{"compound": "AlB2-type CrB2", "method": "r2SCAN", "net spin moment [μB/atom]": 0.0}
{"compound": "Mn9Zn9N17", "space_group": "P3m1, No. 156", "method": "r2SCAN", "net spin moment [μB/atom]": 0.6}
{"compound": "Y2Ni2Sn", "space_group": "Immm", "method": "r2SCAN", "net spin moment [μB/atom]": 0.0}
{"compound": "Zr16N17", "space_group": "R-3m, No. 166", "method": "r2SCAN", "net spin moment [μB/atom]": 0.0}
{"compound": "Y3Si2", "space_group": "R-3, No. 148", "method": "r2SCAN", "net spin moment [μB/atom]": 0.0}
{"compound": "Cr3Mg2N5", "space_group": "R-3m, No. 166", "method": "r2SCAN", "net spin moment [μB/atom]": 0.0}
{"compound": "Ti3Ni2Si", "space_group": "Fd-3m", "method": "PBEsol", "net spin moment [μB/atom]": 0.0}
{"compound": "VTiGe", "space_group": "I4/mmm, No. 139", "method": "r2SCAN", "net spin moment [μB/atom]": 0.0}
{"compound": "AlNa5O4", "space_group": "P21/m, No. 11", "method": "r2SCAN", "net spin moment [μB/atom]": 0.0}
{"compound": "Ir8CuO18", "space_group": "P2/m, No. 10", "method": "r2SCAN", "remark": "the magnetic order is undecided", "net spin moment [μB/atom]": 0.0}
{"compound": "Ni4Bi7PO24", "space_group": "Pmm2, No. 25", "method": "r2SCAN+U", "net spin moment [μB/atom]": 0.0}
{"compound": "ZrCa6O8", "space_group": "Fm-3m, No. 225", "method": "r2SCAN", "net spin moment [μB/atom]": 0.0}
{"compound": "AcB6", "space_group": "Pm-3m", "method": "revTPSS", "net spin moment [μB/atom]": 0.0}
{"compound": "Ta17Sb3Se4", "space_group": "Cmm2, No. 35", "method": "r2SCAN", "net spin moment [μB/atom]": 0.0}
{"compound": "o-FeLuO3", "method": "r2SCAN", "net spin moment [μB/atom]": 0.0, "expt.": "saturation moment per atom = 0.0108 μB (orthoferrite, in a saturating field, weak ferromagnetic moment of canted antiferromagnet)"}
{"compound": "ZrCuKTe3", "space_group": "Cmcm, No. 63", "method": "r2SCAN+rVV10", "net spin moment [μB/atom]": 0.0}